Crystal & System & Functional & Length of the shortest adsorbate-to-surface N-Ta bond [Å] & Largest change in N-H bond length on adsorption [Å] \\
\hline
NH2 adsorbed on bare TaC(100) & coverage 0.78 per nm², intact & r²SCAN+rVV10 & 2.00 & -0.017 \\